First-principles data

Crystal  Space group  Case  Method  Remark  Result
Ga₂NP(11-20) slab  R3m, No. 160  d_slab = 7.1 Å  DFT-PBE  -  calculated smallest direct gap 1.027 eV
rock-salt cadmium(II) oxide(001) slab  -  d_slab = 11.8 Å  RPBE  doubtful  work function 4.72 eV
Al₆Ga₃In₂P₁₂Sc  P1, No. 1  -  DFT-PBE  -  hole mass (harmonic mean over directions) 0.462 m_e
In₂S₃ (indium sulphide)  R-3c, No. 167  (0001)-oriented surface, d_slab = 11.6 Å  DFT (LDA)  -  ionization energy 6.89 eV
AgCo₂Cu(110) slab  P4mm, No. 99  d_slab = 5.7 Å  DFT-PBE  -  work function 4.61 eV
MnS (manganese monosulfide)  R-3m, No. 166  phosphorus-for-sulfur substitution (P_S), 1 in every 14 substituted  MACE-MPA-0 (machine-learned potential)  -  substitution energy 0.62 eV
GeSeSn₂Te₂(11-20) slab  P3m1, No. 156  d_slab = 8.7 Å  WC  -  ionization energy 4.69 eV
Sb₂S₃ (antimony(III) sulfide)  C2/m, No. 12  nanosheet, 2-layer  SevenNet-0+D3(BJ) (machine-learned potential)  -  cleavage energy 0.38 J/m2
GeSi₃TiZr(100) slab  C2, No. 5  d_slab = 10.9 Å  DFT (r2SCAN)  -  surface energy 1.54 J/m2
ordered GaSe₀.₇₅S₀.₂₅  P3m1, No. 156  silicon-for-gallium substitution (Si_Ga) (site 3 of 4), 25% Si-doped  PBEsol+D3  doubtful  net spin moment of the cell 0.106 μB; largest spin moment on one atom 0.052 μB
AlGa₂InS₆  R3, No. 146  neutral sulfur vacancy (V_S) (site 2 of 2), 30-atom supercell, elemental reference states  DFT-PBE  doubtful: it includes the strain energy of another functional's geometry  defect formation energy 1.83 eV
hafnon (hafnium orthosilicate)  -  (110)-oriented surface, d_slab = 4.7 Å  HSE06@PBE  -  ionization energy 9.13 eV